formula & space group & experimental value & method & remark & magnetic moment per atom [μB per atom] \\
\hline
Al$_2$SnO$_4$ & Ama2 & - & r²SCAN+rVV10 & - & 0.0 \\
Li$_4$Mg$_2$AlSi & P3m1 & - & r²SCAN & - & 0.0 \\
CsV$_3$O$_6$(SeO$_3$)(TeO$_3$) & P6$_3$ & - & GGA-PBEsol & - & 0.0 \\
cristobalite-like GeSe$_2$ & I$\bar{4}$2d & - & r²SCAN+D4 & - & 0.0 \\
MoReB & Fmmm & - & r²SCAN & - & 0.0 \\
Ti2Ag2Al & I4/mmm & - & r²SCAN & - & 0.0 \\
half-Heusler MnCoSb & - & saturation moment per atom 1.4 μB (C1b) & r²SCAN+rVV10 & - & 1.0 \\
Na$_2$TlAuO$_2$ & Pnnm & - & r²SCAN & - & 0.0 \\
K$_6$Si$_2$O$_7$ & P2$_1$/c & - & r²SCAN & - & 0.0 \\
BiOF & Pbcm & - & r²SCAN+D4 & - & 0.0 \\
Li$_4$BaZn$_4$ & P$\bar{3}$m1 & - & r²SCAN & - & 0.0 \\
Sc$_2$RuBe & P4/mmm & - & GGA-PBEsol & - & 0.0 \\
KScSeS & P2/m & - & r²SCAN+rVV10 & - & 0.0 \\
PtTe2 & P-3m1 & - & r²SCAN+D4 & - & 0.0 \\
ScRhH$_3$ & Cmcm & - & r²SCAN & - & 0.0 \\
ScZnAl & Imma & - & r²SCAN & - & 0.0 \\
Y$_4$Ir$_3$Cl$_2$ & I4/mmm & - & r²SCAN+rVV10 & - & 0.0 \\
B$_2$O$_3$ & Imm2 & - & r²SCAN & - & 0.0 \\
PrMgPdZn$_3$ & R3m & - & r²SCAN & 4f moments left out & 0.0 \\
In$_2$(CN$_2$)$_3$ & C2/m & - & HSE & - & 0.0 \\
InTiTaO$_6$ & P4$_2$ & - & r²SCAN & - & 0.0 \\
PrNi5 & P6/mmm & - & r²SCAN & 4f moments left out & 0.3 \\
PbBi$_2$Te$_2$ & R$\bar{3}$m & - & r²SCAN+rVV10 & - & 0.0 \\
Au$_4$Sn$_5$ & R3m & - & GGA-PBEsol & - & 0.0 \\